Computed values

formula	symmetry	case	theory	remark	result
ilmenite-type ZnTiO3	R-3	+0.75% uniaxial strain along [0001]	DFT (r2SCAN)	-	strain energy 0.395 meV per atom; tension-positive uniaxial stress 1.649 GPa
Ba2IrNiO6	No. 225	+3% biaxial strain in the (001) plane	PET-OMat-S (machine-learned potential)	-	strain energy 13.96 meV per atom; average of the two in-plane principal stresses (tension taken as positive) 5.002 GPa
AlB2N2P	No. 119	+3% uniaxial strain along [110]	DFT-PBEsol	-	strain energy 7.751 meV per atom; tension-positive uniaxial stress 9.186 GPa
MgBiSbF12	No. 1	+3% biaxial strain in the (001) plane	PET-OMat-S+D3(BJ) (machine-learned potential)	-	strain energy 3.800 meV per atom; average of the two in-plane principal stresses (tension taken as positive) 1.361 GPa
antifluorite Mg2C	-	+2.25% biaxial strain in the (110) plane	DFT (LDA)	-	strain energy 9.172 meV per atom; average of the two in-plane principal stresses (tension taken as positive) 4.873 GPa
B2NP	P-4m2	+2% uniaxial strain along [001]	DFT-PBEsol	-	strain energy 4.821 meV per atom; tension-positive uniaxial stress 9.115 GPa
Hf3S3Se2Te	No. 156	+2.25% biaxial strain in the (0001) plane, other dimensions held	r2SCAN+D3(BJ)-ATM	-	strain energy 11.17 meV per atom; average of the two in-plane principal stresses (tension taken as positive) 3.063 GPa
chalcopyrite AgGaSe2	No. 122	+0.8% uniaxial strain along [110]	optB86b-vdW	-	strain energy 0.228 meV per atom; tension-positive uniaxial stress 0.385 GPa
BaCaF2	R-3m	+1.6% uniaxial strain along [11-20]	DFT-PBEsol	-	strain energy 0.893 meV per atom; tension-positive uniaxial stress 0.682 GPa
ThNBr	P4/nmm	-1.5% biaxial strain in the (001) plane, other dimensions held	DFT (LDA)	doubtful: it relaxed to a cell whose proportions differ from the given one's by over 8%	strain energy 7.515 meV per atom; average of the two in-plane principal stresses (tension taken as positive) -4.167 GPa
Sc4Se3SCl4	No. 42	+2% biaxial strain in the (001) plane, other dimensions held	DFT (LDA)	-	strain energy 8.188 meV per atom; average of the two in-plane principal stresses (tension taken as positive) 2.766 GPa
KCuCl2	No. 122	+0.75% biaxial strain in the (001) plane	CHGNet 0.3.0 (machine-learned potential)	-	strain energy 0.378 meV per atom; average of the two in-plane principal stresses (tension taken as positive) 0.341 GPa
HfRuCuSi2	No. 119	+0.75% biaxial strain in the (001) plane	MACE-MPA-0 (machine-learned potential)	-	strain energy 1.093 meV per atom; average of the two in-plane principal stresses (tension taken as positive) 1.559 GPa
Ti2Pt2GeSi	No. 160	-1% biaxial strain in the (0001) plane	DFT-PBEsol	-	strain energy 3.432 meV per atom; average of the two in-plane principal stresses (tension taken as positive) -3.275 GPa
Cs2PbBrI3	No. 71	-0.8% biaxial strain in the (001) plane	SevenNet-l3i5+D3(BJ) (machine-learned potential)	-	strain energy 0.708 meV per atom; average of the two in-plane principal stresses (tension taken as positive) -0.286 GPa
ordered Rb0.5K0.5O	No. 15	+0.75% uniaxial strain along [001]	DFT-PBEsol	-	strain energy 0.112 meV per atom; tension-positive uniaxial stress 0.239 GPa